Task: estimate the r2SCAN meta-GGA result for wurtzite-structure Al₀.₇₅Sc₀.₂₅N with 8.33% of its cation sites occupied by La (fully relaxed, single Al₃₂Sc₁₂La₄N₄₈ SQS) (remark: the same calculation in r2SCAN+rVV10 missed its lab check).
Answer: squared thickness-mode coupling factor k_t² 13.7 %

Q: What does PW6B95-D3(BJ)//ωB97X-D3(BJ) give for the prereaction complex for the ligand exchange Rh(CH₂CHCH₂)(CO)₂(g) + BH₃(g) → RhH(CO)₂(g) + BH₂CH₂CHCH₂(g) (multiplicity = 1) (remark: not checked against measurements)?
A: The enthalpy minus the summed enthalpies of the isolated reactants, all at 298 K is -48.5 kJ/mol.

Task: estimate the transition-state theory on optB88-vdW//r2SCAN+rVV10 result for the reaction Ru(EtCp)2 → Ru(EtCp)* + EtCp* (Ru(EtCp)2 = bis(ethylcyclopentadienyl)ruthenium) at a full inhibitor layer of butylphosphonic acid (bound by BuPO3H2 → PC4H10O3* + ½ H2; 5.4 per nm²) on clean (111) facet of Cu (in-plane cell area 1.48 nm², pressure of the gas 10 Pa) (remark: not checked against measurements; a surface atom is drawn up, over an unknown barrier; from a constrained structure, not a true saddle; with estimated vibrations).
Answer: base-10 logarithm of the unimolecular rate constant from the adsorbed state in s⁻¹ at 250 °C -27.1

Task: estimate the ωB97M-V/SMD//B3LYP-D4 result for the reaction of HF₂⁻ with GeH(GeH₃)(OH)-H (a germanium cluster model) in water that breaks the Ge–H bond (extra explicit H2O: 3, etchant: 1 mol/L, pathway: direct, no adduct) (remark: this method missed its lab check; the change with temperature is unreliable; ωB97M-V's barriers for Ge and SiGe are far above those from measured etch rates).
Answer: ΔG‡ at 80 °C (maximum rise in G from the reactants or any prior minimum) 127.7 kJ/mol and decadic logarithm of the Eyring–Polanyi rate per bond in s⁻¹ at 80 °C with etchant at 1 mol dm⁻³ -6.0

Task: estimate the ωB97X-D3(BJ) result for gaseous Ti(CH3NCH2)(N(CH3)2)3.
Answer: electric dipole moment 4.14 D

Q: What does HSE06 ΔSCF on r2SCAN+rVV10 geometries give for a surface Zr atom (bonded to 6 O, and to O of the adsorbate; 1.5 Å below the adsorbate-free surface's top heavy atom; one of 2 alike) beside reacted hexafluoroacetylacetone (enol) (split into C5HF6O2 (on Zr) and H (on O)) on hydroxylated monoclinic ZrO2(-111), with 4.5 bridging OH per nm² (coverage 0.75 per nm²) (remark: its lab check passed, but had no case like this; its calibration, in a metal, may not carry over; other products may be lower; less sure for a transition metal in a compound)?
A: The Zr 3d5/2 XPS peak position on a binding-energy scale zeroed at the adsorbate-free surface's vacuum level and calibrated with one measured line is 186.23 eV.

Task: estimate the detailed balance with unit sticking on optB88-vdW//rev-vdW-DF2 result for SiCl₃F/TaSi₂(10-12) (Si-terminated) (remark: the same calculation in rev-vdW-DF2 missed its lab check on binding energies).
Answer: log₁₀ of the desorption rate coefficient in s⁻¹ at 200 °C 11.3, log₁₀ of the desorption rate coefficient in s⁻¹ at 300 °C 12.1 and log₁₀ of the desorption rate coefficient in s⁻¹ at 400 °C 12.6

Task: estimate the HSE06 ΔSCF on r2SCAN+rVV10 geometries result for a Mg atom (bonded to 4 N) of gaseous bis(N,N'-diisopropylacetamidinato)magnesium (Mg(iPr-amd)2) (one molecule in free space) (remark: its lab check passed, but lacked some of these elements; its calibration, in a metal, may not carry over).
Answer: binding energy E_b of the magnesium 2p3/2 level with respect to the vacuum level on a scale anchored to one measured peak 54.91 eV

Q: What does B2GP-PLYP-D3(BJ)//ωB97X-D3(BJ) give for gaseous GaF2 (name: gallium difluoride) (remark: not checked against measurements)?
A: The ionisation energy (vertical) is 10.46 eV, the IE_ad is 9.23 eV, the vertical electron affinity is 2.40 eV, the EA_adiab is 2.84 eV and the vertical electron detachment energy of the anion is 3.27 eV.

Q: What does r2SCAN-D4/SMD//B3LYP-D4 with 12 explicit outer waters give for the dissociation of aqueous [SnF(OH)₃(H₂O)₂] into H⁺ and [SnF(OH)₄(H₂O)]⁻ (remark: the same calculation in ωB97M-V/SMD missed its lab check; the method's mean absolute error on like measurements is 2.6 log units)?
A: The pK_a at 25 °C is 0.9.

Q: What does r2SCAN on r2SCAN+rVV10 geometries give for a Ge atom (in Cl3Ge; bonded to 3 Cl, and to O of the surface) of reacted GeCl4 (split into Cl3Ge (on Al and O) and Cl (on Al)) on clean (0001) face of Al₂O₃ in the alpha phase (coverage 0.73 × 10¹⁴ cm⁻²) (remark: other products may be lower; less sure, as electrons probably drifted into a level that the hole pulls down)?
A: The q_Bader(Ge) with the core hole (hole charge included) is 2.12 e and the change in adsorbate Bader electron population from the ground state to the core-hole state (overestimates electron transfer) is 0.31.

Task: estimate the PBEsol ΔSCF on r2SCAN+rVV10 geometries result for an N atom (in a molecule with no bond to the surface; bonded to 2 C and Si; accepting an H bond from O) of intact adsorbed SiMe3(NMe2) on Si(100)-2×1 surface saturated with H–Si–Si–OH dimers, all oriented the same way within a row (coverage 0.85 × 10¹⁴ cm⁻²) (remark: not checked against measurements).
Answer: N 1s core-level shift relative to N bonded to 2 C and one Si in gas-phase SiMe3(NMe2) -0.17 eV

Q: What does r2SCAN+rVV10 give for the band of the antisymmetric Si-H stretch of SiH3 bonded to Si (one mode per cell) at the reacting site after the step SiH4(g) → SiH3* + H* (at the two atoms of one dimer (bare Si and bare Si)) on clean Si0.5Ge0.5(001)-2×1 (cell covering 2.5 square nanometres) (remark: the product may have lower forms)?
A: The harmonic vibrational wavenumber ν̃ is 2214 cm⁻¹, the band position with Morse anharmonic correction is 2137 cm⁻¹ and the ν̃_harm with H replaced by ²H is 1600 cm⁻¹.

Task: estimate the LAK on r2SCAN geometries result for an O atom (bonded to 2 In and 2 Ga at 1.85 to 2.39 Å) in amorphous InGaZnO4 (cooled at 3 K/ps) (defect-free, quenched sample 3) (remark: such values missed their lab check; a learned potential made the glass; the sign means little, as η is near 1).
Answer: nuclear quadrupole coupling constant C_Q of ¹⁷O 3.06 MHz

Task: estimate the DLPNO-CCSD(T)/CBS//B3LYP-D4 plus ωB97M-V/SMD solvation result for the breaking of the Si–N linkage by the HF₂⁻ ion in water for hydrogen-rich nitride or polysilazane modeled as the SiH₂(NH₂)-NHSiH₃ cluster (associative pathway, 3 additional explicit waters, etchant concentration 1 mol/L) (remark: this method missed its lab check).
Answer: Gibbs free energy of the reactant complex relative to the separated reactants at 25 °C 29.3 kJ/mol, Gibbs free energy of the first transition state (Si-F bond formation) relative to the separated reactants at 25 °C 43.0 kJ/mol, Gibbs free energy at 25 °C of adduct intermediate Int1 referenced to the infinitely separated reactants -35.5 kJ/mol, Gibbs free energy of TS2 (Si–F bond formation) relative to the separated reactants at 25 °C 11.3 kJ/mol, Gibbs free energy of the second intermediate (adduct) relative to the separated reactants at 25 °C -10.7 kJ/mol and free energy of the H-transfer transition state TS3 relative to the isolated reactants at 25 °C 5.9 kJ/mol

Q: What does r2SCAN on HSE06 geometries give for substitutional O on the P site (OP) in ZB InP (charge 0, spin 1/2, about Td symmetry, nucleus: P with 4 In at 2.56 to 2.57 Å, 8.32 Å from the atom with the most spin, mean of 12 alike) (remark: the isotropic part lacks core polarization)?
A: The A_iso(³¹P) is 27.2 MHz and the anisotropic part of the ³¹P hyperfine tensor, (A∥ − a_iso)/2 is 1.86 MHz.

Q: What does DFT-LDA give for a 4-layer stack of InSe in AbbA CaaC AbbA BaaB stacking (sites lettered from the bottom, anions in capitals) (remark: not checked against measurements)?
A: The van der Waals gap between the facing atomic planes of layers 1 and 2 from the bottom is 2.868 angstrom, the van der Waals gap between the facing atomic planes of layers 2 and 3 from the bottom is 2.870 angstrom and the van der Waals gap between the facing atomic planes of layers 3 and 4 from the bottom is 2.950 angstrom.

Q: What does r2SCAN+rVV10//rev-vdW-DF2 give for the fragmentation of adsorbed SiCl₃CH₃ into CH₃ and SiCl₃ adspecies on Si-terminated t-WSi₂(112) (remark: not checked against measurements)?
A: The energy of reaction with all species adsorbed separately is -1.30 eV.

Task: estimate the HSE06 on r2SCAN geometries result for the monoclinic β polymorph of Ga₂O₃ (C2/m) with Ga-site Ti doping (site fraction 8.33%, dopant density 3.2×10²¹/cm³) (neutral dopants periodically arranged on sites with 6-fold oxygen coordination, undoped lattice constants from r2SCAN, SOC omitted) (remark: not checked against measurements).
Answer: theoretical bandgap of the undoped material 4.151 eV

Q: What does scalar-relativistic CCSD(T) give for an isolated neutral Br–Pb atom pair (lowest electronic state found, head-on collision, vs. center-of-mass energy) (remark: not checked against measurements; lacks spin-orbit coupling, which matters here)?
A: The distance of closest approach r_0 at E = 1 eV is 1.997 angstrom, the distance of closest approach r_0 at E = 3 eV is 1.914 angstrom, the distance of closest approach r_0 at E = 10 eV is 1.740 angstrom, the distance of closest approach r_0 at E = 30 eV is 1.509 angstrom and the distance of closest approach r_0 at E = 100 eV is 1.217 angstrom.

Task: estimate the B2GP-PLYP-D3(BJ)//ωB97X-D3(BJ) result for the gas-phase dissociative ionization e⁻ + MgCl(OH) → Mg(OH) + Cl⁺ + 2 e⁻ (remark: not checked against measurements).
Answer: thermodynamic threshold energy at 0 K 17.61 eV

Task: estimate the r2SCAN meta-GGA result for interstitial W in amorphous Ti₃₇Al₂₇C₃₆ (starting positions at the largest voids, after relaxation, mean over sites) (remark: not checked against measurements; a learned potential made the glass).
Answer: formation energy with μ_W = E(bulk W) 0.91 eV

Q: What does r2SCAN+rVV10//rev-vdW-DF2 give for the Si-terminated MoSi₂(10-11) slab (hexagonal bulk structure) with O₂ adsorbed (remark: the same calculation in rev-vdW-DF2 missed its lab check)?
A: The adsorption energy, with more negative values meaning stronger binding is -2.86 eV and the ΔE_form (ref. H₂O(g) and H₂(g)) is 2.10 eV.

Q: What does r2SCAN meta-GGA give for migration of the Cr_Ru–V_Ru pair in hcp Ru (path: the lowest for long-range travel) (remark: a rival form or path lies close; the same calculation in PBEsol missed its lab check)?
A: The minimum eigenvalue of ΔP_ij = P_ij(saddle) − ⟨P_ij(ground state)⟩, averaged over orientations, P being the elastic dipole tensor (positive for expansion) is 0.2 eV, the intermediate principal value of the saddle-point elastic dipole tensor relative to the orientation-averaged ground state (positive = expansive) is 0.9 eV and the ΔP_max, largest principal elastic dipole of the transition state after subtracting the orientation-averaged ground-state dipole (positive for dilatation of the crystal) is 10.7 eV.